HfScPdAu3 (Imm2, No. 44) / r2SCAN meta-GGA / mean distance from Hf to its 10 nearest neighbours: 2.872 Å